Computed values

According to HSE06-D3(BJ)//r2SCAN+rVV10, the reaction O-[C3H9Si]* + Ta(NMe2)5 → O-Ta(NMe2)4* + [C3H9Si]NMe2 (Ta(NMe2)5 = pentakis(dimethylamido)tantalum) at a full inhibitor layer of (dimethylamino)trimethylsilane (bound by SiMe3(NMe2) + H* → SiC3H9* + C2H7N; 2.8 per nm²), less one molecule per cell, on amorphous SiO2 with 4.1 OH per nm² (1.45 nm² cell) (remark: not checked against measurements; a higher saddle may lie on the way; one patch of a glass that a learned potential made; the slab has a lower form) has a transition-state energy (relative to the separated reactants) of 2.33 eV and an activation barrier (from the adsorbed state) of 3.12 eV.
According to HSE06-D3(BJ)//r2SCAN+rVV10, the reaction [C5H7O2]* + HfCpCl3 → Cl* + [C5H7O2]Hf(C5H5)Cl2 (HfCpCl3 = trichloro(cyclopentadienyl)hafnium) at a full inhibitor layer of acetylacetone (enol) (bound by Hacac + NH2* → C5H7O2* + NH3; 3.4 per nm²), less one molecule per cell, on amorphous Si3N4 surface with 4.3 NH2 nm⁻² and 4.3 NH nm⁻² (1.16 nm² cell) (remark: not checked against measurements; its edge-sharing tetrahedra may be unusually reactive; one patch of a glass that a learned potential made; the slab has a lower form) has a transition-state energy (relative to the separated reactants) of 1.34 eV, an activation barrier (from the adsorbed state) of 2.32 eV, a reaction energy (from the separated reactants to the adsorbed products) of -1.10 eV and a reaction energy (from the separated reactants to the separated products) of -0.11 eV.
At the HSE06-D3(BJ)//r2SCAN+rVV10 level, the reaction [C11H19O2]* + HfCp(NMe2)3 → NMe2* + [C11H19O2]Hf(C5H5)(NMe2)2* (HfCp(NMe2)3 = (cyclopentadienyl)tris(dimethylamido)hafnium) at a full inhibitor layer of 2,2,6,6-tetramethyl-3,5-heptanedione (enol) (bound by Hthd + OH* → C11H19O2* + H2O; 1.7 per nm²), less one molecule per cell, on amorphous HfO2 film surface with an areal OH density of 6.7/nm² (1.19 nm² cell) (remark: not checked against measurements; from a constrained structure, not a true saddle; one patch of a glass that a learned potential made) shows a transition-state energy (relative to the separated reactants) of 1.48 eV and an activation barrier (from the adsorbed state) of 2.82 eV.
At the r2SCAN+rVV10 level, the reaction MoCl5 → MoCl4* + Cl* at a full inhibitor layer of C6H6 (bound by C6H6 → C6H5* + ½ H2; 2.7 per nm²) on bare W(110) (1.48 nm² cell) (remark: not checked against measurements; the inhibitors move aside, over an unknown barrier; the top may be a constrained point on the way into the layer) shows a transition-state energy (relative to the separated reactants) of -0.87 eV and a shift of the transition-state energy by the inhibitor (inhibited less uninhibited surface, each at its best site) of 5.89 eV.
At the rev-vdW-DF2//r2SCAN+rVV10 level, the reaction Ru(tmm)(CO)3 → Ru(tmm)(CO)2* + CO* (Ru(tmm)(CO)3 = tricarbonyl(trimethylenemethane)ruthenium) at a full inhibitor layer of trimethylamine (bound by NMe3 → C3H8N* + ½ H2; 3.2 per nm²) on pristine Ru(0001) (1.57 nm² cell) (remark: not checked against measurements; other bonds change too; the inhibitors move aside, over an unknown barrier; the top may be a constrained point on the way into the layer) shows a transition-state energy (relative to the separated reactants) of 1.00 eV and a shift of the transition-state energy by the inhibitor (inhibited less uninhibited surface, each at its best site) of 4.33 eV.
According to rev-vdW-DF2//r2SCAN+rVV10, the reaction O-H* + WCl5 → O-WCl4* + HCl on OH-covered Cu2O(100) (5.6 bridging OH per nm²), a model for native Cu oxide (1.43 nm² cell) (remark: r2SCAN+rVV10 missed its lab check on barriers) has a transition-state energy (relative to the separated reactants) of -1.15 eV.
According to r2SCAN+rVV10, the reaction O-H* + HfCl4 → O-HfCl3* + HCl at a full inhibitor layer of butanethiol (bound by BuSH + OH* → C4H9S* + H2O; 2.7 per nm²) on amorphous TiO2 film surface with an areal OH density of 4.1/nm² (1.46 nm² cell) (remark: not checked against measurements; an unconfirmed saddle; one patch of a glass that a learned potential made) has a transition-state energy (relative to the separated reactants) of -0.96 eV, an activation barrier (from the adsorbed state) of 1.07 eV and a shift of the transition-state energy by the inhibitor (inhibited less uninhibited surface, each at its best site) of 0.51 eV.
At the r2SCAN+rVV10 level, the reaction O-H* + MoO2Cl2 → O-MoO2Cl* + HCl at a full inhibitor layer of butylamine (bound by BuNH2 + OH* → C4H10N* + H2O; 3.6 per nm²), less one molecule per cell, on amorphous Al2O3 with 7.2 OH per nm² (1.11 nm² cell) (remark: not checked against measurements; an unconfirmed saddle; one patch of a glass that a learned potential made; the slab has a lower form) shows a transition-state energy (relative to the separated reactants) of -0.57 eV and an activation barrier (from the adsorbed state) of 0.78 eV.